First-principles data

- a-SiO$_2$, one NO molecule, energetically preferred site in one glass model, centered 3.02 Å from the nearest atom of the unperturbed network, closest approach N–O at 2.86 Å: PBE0-D3(BJ) on r2SCAN+rVV10 geometries (remark: not checked against measurements; a learned potential made the glass; the search can miss sites where the gas takes an electron or reacts) incorporation energy E$_{inc}$ (free-gas reference, negative means bound) -0.26 eV